Fe2Mn2RhZn (#129) / r²SCAN / calculated density: 8.20 g/cm^3 / energy relative to competing phases: 69 meV atom⁻¹ / E_coh per atom: 3.95 eV per atom / total density of states (TDOS) at EF: 0.51 per eV per atom